DFT results

Si(nPr)Cl3 adsorbed on dried amorphous SiO2, with strained, exposed Si and 1.4 free OH per nm², coverage 0.69 per nm², reacted: split into SiC3H7Cl2 (on O) and Cl (on Si), 1 Si-Cl bond opened; RPBE-D3//r²SCAN+rVV10 (remark: the same calculation in r2SCAN+rVV10 missed its lab check; one small patch, and a learned potential made the glass; the surface is metastable, as it has a lower form; other products may be lower); reactive adsorption energy E_ads vs. gas-phase adsorbate (more negative = stronger binding) -2.96 eV